| formula | symmetry | system | functional | remark | ionization potential (IP) [eV] |
|---|---|---|---|---|---|
| ScCuOS | P4/nmm | (100) surface, 14.4 Å film | r²SCAN+D3(BJ)-ATM | doubtful: the cells may differ in a second way, such as a distortion that only some of them made, so their differences needn't come from the stated change | 4.2 |
| KSnFBr2 | P21/m, monoclinic | 2D sheet, 2-layer slab | vdW-DF2 | - | 6.2 |
| Ag2TlAsS4 | I222 | (010) surface, 16.9 Å film | r2SCAN | doubtful: the cells may differ in a second way, such as a distortion that only some of them made, so their differences needn't come from the stated change | 5.4 |
| AlSiP3 | Pnma, orthorhombic | (100) face, 5.9 Å thick layer | WC | doubtful: the cells may differ in a second way, such as a distortion that only some of them made, so their differences needn't come from the stated change | 5.1 |
| Cd4ZnS4Te | Imm2, orthorhombic | (100) face, 8.3 Å thick layer | LDA | - | 5.3 |
| GaI2 | C2, monoclinic | (100) face, 8.2 Å thick layer | rMS-RPBEl | - | 6.4 |
| HfSiC2 | Pmc21 | (010) surface, 18.6 Å film | HSE06 | - | 4.0 |
| CuAlTe2 | - | sheet | HSE06 | - | 5.1 |
| AcOCl | P4/nmm | (100) surface, 4.2 Å film | r2SCAN | - | 6.7 |
| beta-BiFeO3 | - | (001) face, 5.4 Å thick layer | HSE06 | not the ground state | 5.0 |
| KAs | P212121, orthorhombic | (001) face, 17.3 Å thick layer | r2SCAN | - | 2.0 |
| Ag2CdSiS2Se2 | Fmm2, orthorhombic | (110) face, 8.5 Å thick layer | r2SCAN | - | 5.8 |
| Ag2SbS3 | Imm2 | (100) surface, 9.2 Å film | PBEsol+D3(BJ) | - | 5.5 |
| YInI6 | - | neutral yttrium vacancy in a sheet, 32-atom supercell | HSE06 | - | 6.9 |
| Li2CaAg2P2 | R-3m, rhombohedral | (10-11) face, 7.3 Å thick layer | HSE12 | doubtful: this k-mesh is coarse for a metal | 3.7 |
| KRhF6 | R-3m | (11-20) surface, 3.8 Å film | r2SCAN | - | 8.1 |
| CaSnO3 | - | (110)-cut slab, ~12 Å thick, indexed on the ordered crystal's axes, outermost Ca replaced by Pb | HSE06 | - | 6.6 |
| Zn2SnSiAs4 | I-42m, tetragonal | (100) face, 5.7 Å thick layer | PBEsol | - | 5.2 |
| HfS2 | - | 2D sheet | r2SCAN | - | 6.7 |
| CaMnCl6 | C2, monoclinic | 2D sheet, 2-layer slab | HISS | - | 9.3 |
| SrZn2F6 | C2/m, monoclinic | (010) face, 6.0 Å thick layer | PBEsol | - | 7.2 |
| Ra2TeF2 | I4/mmm | (100) surface, 8.9 Å film | PBEsol | - | 2.3 |
| ScAlN2 | P4/nmm, tetragonal | (101) face, 11.5 Å thick layer | HSE06 | - | 3.3 |
| BaSn2Te3 | Pmc21, orthorhombic | (110) face, 8.2 Å thick layer | PBEsol | - | 4.4 |
| InI2 | - | (001)-cut slab, thickness ≈ 11 Å, Br substituted for the outermost I | LDA | - | 6.1 |
| WMoS4 | - | neutral Mo vacancy in a sheet, 24-atom cell | LDA | - | 5.9 |
| CaZrO3 | Cmcm, orthorhombic | (010) face, 5.2 Å thick layer | r2SCAN | - | 3.3 |
| Hf2PtSe4Te2 | Cm, monoclinic | 2D sheet, 2-layer slab | TASK | doubtful | 5.0 |
| YHBrI | R3m, rhombohedral | 2D sheet, 2-layer slab | HSEsol | doubtful | 6.9 |
| CsTlF2 | C2/m, monoclinic | (001) face, 10.8 Å thick layer | mTASK | - | 5.4 |
| 2H-CuAlO2 | - | (10-10) face, 9.9 Å thick layer | PBEsol | - | 4.9 |
| MgO2 | Pa-3 | (110) surface, 3.4 Å film | mBEEF | - | 6.4 |